Calculated properties

Crystal & Symmetry & Case & Theory & Remark & Result \\
\hline
CdI2-type FeI$_2$ & - & Cr-on-Fe substitution (Cr$_{\mathrm{Fe}}$), 1 in 8 & rev-vdW-DF2 & - & lattice constant a 3.965 Å; lattice constant c 6.627 Å; mean distance from the doped site to its 6 nearest neighbours 2.766 Å; change in volume per atom 0.235 % \\
ordered Sn$_{0.25}$Ge$_{0.25}$Si$_{0.5}$O$_2$ & P1 & - & DFT-r2SCAN & - & mean electron mass 0.69 electron masses \\
Rb$_2$PtS$_2$ & Immm & - & DFT-HSE06 & - & calculated smallest direct gap 2.970 eV \\
In$_2$GaNSb$_2$ & I-4m2 & - & PBE+D3 & - & density of states within about 0.2 eV of the Fermi level 0.338 states/eV per atom \\
MgInAlO$_4$ & Imma & neutral In-site vacancy (V$_{\mathrm{In}}$), 28-atom cell & DFT-PBEsol & - & net spin moment of the cell 3 μB; largest spin moment on one atom 0.334 μB \\
half-Heusler TiPtGe & F-43m & (110) surface, 10.6 Å film & DFT-PBE & - & mean distance to the nearest neighbour 2.541 Å; distance between the film's outermost nuclei 8.592 Å; shortest distance between two atoms 2.503 Å \\
WMoC & I-4m2 & neutral C vacancy (next to 4 Mo and 2 W), 30-atom cell, from the pure elements & PET-OMAD-S (machine-learned potential) & - & defect formation energy 0.68 eV \\
Zr$_2$AlN MAX phase & - & neutral Al-site vacancy (V$_{\mathrm{Al}}$), 32-atom cell, from the pure elements & DFT-PBE & - & defect formation energy 2.97 eV \\
LiAgF$_2$ & I-42d & Zn-on-Li substitution (Zn$_{\mathrm{Li}}$), 1 in 8 & DFT-PBE & - & substitution energy 2.34 eV \\
TiVO$_4$ (010) & Cmmm & 13.0 Å film & DFT-PBEsol & - & density of states within about 0.2 eV of the Fermi level 0.372 states/eV per atom; spin polarisation near the Fermi level 99.58 %; largest spin moment on one atom 1.068 μB \\
Co2B & I4/mcm & (101) surface, 7.9 Å film & DFT-PBEsol & - & net moment 0.69 μB per atom \\
α-TiNI & Pmmn & sheet, 2 layers & DFT (LDA) & - & cleavage energy 0.15 J/m² \\
TaW$_6$ (001) & C2/m & 14.0 Å film & DFT-PBEsol & - & work function 4.16 eV \\
Li$_3$SbO$_4$ (100) & I4/mmm & 10.4 Å film & DFT-r2SCAN & - & surface energy 0.73 J/m² \\
Al4N3P & P-43m & neutral H interstitial, 64-atom cell, from the pure elements & PET-OMAD-S (machine-learned potential) & - & defect formation energy 0.27 eV \\
ordered HgS$_{0.6}$Te$_{0.4}$ (11-20) & R3m & 4.4 Å film & DFT-PBE & - & ionization potential 5.32 eV \\
GaInPSb & R3m & (11-20) surface, 4.2 Å film & DFT-PBE & - & calculated smallest direct gap 1.658 eV \\
Ti$_5$MoN$_6$ (100) & C2/m & 13.4 Å film & DFT-r2SCAN & - & surface energy 2.83 J/m² \\
ordered W$_{0.5}$Mo$_{0.5}$Se$_{0.5}$Te$_{1.5}$ & P3m1 & P-on-Te substitution (P$_{\mathrm{Te}}$) (site 1 of 3), 1 in 12 & DFT-HSE06 & - & calculated widest gap near the Fermi level 0.575 eV; calculated gap between filled and empty levels 0.000 eV \\
ordered Hf$_{0.5}$Zr$_{0.5}$S$_2$ & C2/m & - & r2SCAN+D3(BJ) & - & mean spacing of the layers 5.851 Å \\
FeSi-type PtAl & - & neutral N interstitial defect (N$_{\mathrm{i}}$), 32-atom cell & DFT-r2SCAN & - & density of states within about 0.4 eV of the Fermi level 0.187 states/eV per atom \\
Sc$_2$InN$_3$ (001) & Immm & 14.5 Å film & PET-OMAD-S (machine-learned potential) & - & surface energy 2.72 J/m² \\
ZnI$_2$O$_6$ & P3 & ultrathin sheet, 1 layer & SevenNet-l3i5+D3(BJ) (machine-learned potential) & - & energy of formation -0.58 eV per atom \\
Li$_2$MnFeO$_4$ & Pmm2 & - & DFT (LDA) & - & density of states within about 0.4 eV of the Fermi level 0.465 states/eV per atom; spin polarisation near the Fermi level -62.53 %; largest spin moment on one atom 2.608 μB \\
Sc$_5$GaN$_6$ (100) & C2/m & 13.5 Å film & DFT-PBE & - & calculated band gap 0.24 eV \\
WGeSi & Pm & neutral W-site vacancy (V$_{\mathrm{W}}$) (site 4 of 4), 24-atom cell, from the pure elements & DFT-PBE & - & defect formation energy 1.84 eV \\
β-MgPd$_3$ (111) & - & 4.5 Å film & DFT-PBE & - & work function 4.56 eV \\
Fe$_2$PtNi & P4/mmm & - & EAM (force field) & - & elastic constant C44 85.29 GPa; Poisson's ratio (Hill average) 0.388 \\
ordered W$_{0.5}$Mo$_{0.5}$Te$_2$ & P-6m2 & In-on-W substitution (In$_{\mathrm{W}}$), 1 in 4 & DFT-PBEsol & doubtful: it includes the strain energy of another functional's geometry & substitution energy 2.22 eV \\
NbVW$_2$ & P2/m & - & DFT-PBE & - & lattice constant a 5.246 Å; lattice constant b 4.477 Å; lattice constant c 5.494 Å; β of the conventional cell 99.67 ° \\
Ba$_2$Pt$_3$O$_8$ & R-3m & - & DFT-PBE & - & calculated band gap 0.16 eV \\
Ga4AlP5 & R3m & - & DFT-r2SCAN & - & volume 20.3 Å³ per atom \\